When the (1 0 0) surface of ZrS (zirconium monosulfide) [P4/nmm] (5.4 Å thick film) is calculated with HSE03 (remark: doubtful: it includes the strain energy of another functional's geometry), the surface formation energy is 1.38 J/m^2.
When ordered SrPb2I5.5Br0.5 [Pm] is calculated with r²SCAN+rVV10, the hole eff. mass (directional harmonic avg.) is 1.617 m0, the G_Hill is 6.64 GPa, the aggregate Young's modulus Y (VRH) is 17.10 GPa, the max. Γ phonon freq. (computed cell) is 159.7 1/cm, the ΔH_mix relative to SrPb2Br6 (R-3m) and SrPb2I6 (R-3m) is -8.043 meV/atom and the Voigt-Reuss-Hill Poisson ratio ν_VRH is 0.288.
We ran r2SCAN meta-GGA on the (1 1 0) surface of CHf2N [P4/nmm] (6.8 Å thick film) and found that its density of states within about 0.2 eV of the Fermi energy is 0.199 states/eV per atom.
When Al5IrRh4 [P4/mmm] is calculated with SevenNet-l3i5 (machine-learned potential), the bulk modulus is 204 GPa.